bare MgO(100), etch step *OH + *OH → *O + H2O(g) (H2O forming from OH and a neighbouring OH; once the site has reacted with 2 HBr), 1.41 nm² cell / HSE06-D3(BJ)//r2SCAN+rVV10 (remark: not checked against measurements; the initial surface may have a lower form) / ΔE for the reaction giving separated products 1.88 eV / reaction energy (to the adsorbed products, before desorption) 0.71 eV
the reaction BNB* → BN* + B* on Ru(10-15) / rev-vdW-DF2 / length of the breaking B-N bond in the transition state 2.10 angstrom / modulus of the imaginary harmonic frequency of the transition structure on a rigid slab 351 1/cm / net atomic Bader charges summed over the adsorbate in the transition state -0.57 e / change in forward activation energy on including zero-point energy -0.05 eV